Computed values

crystal & space group & case & method & average DOS within approximately ±0.4 eV of the Fermi level [states/eV per atom] \\
\hline
rhombohedral CuAl & #166 & Pt incorporated on the Cu sublattice (Pt$_\text{Cu}$), 1 in 16 & GGA-PBEsol & 0.325 \\
trigonal MoNb$_{2}$TiN$_{4}$ & #156 & neutral antisite Nb on the Mo sublattice (Nb$_\text{Mo}$), 32-atom cell & RPBE & 0.408 \\